Simulation summary

* C18H13N3 (P-1): r2SCAN + spin-orbit coupling valence-band spin splitting 0.00 meV, valence-band spin-splitting coefficient α 0.00 eV Å, spin splitting ΔCB 0.00 meV, k-linear conduction-band spin-splitting coefficient 0.00 eV Å
* BaNi(SeO₃)₂ (Pnma): r2SCAN+U effective electron mass in the b direction 1.7 m_e, a-axis electron effective mass 15 m_e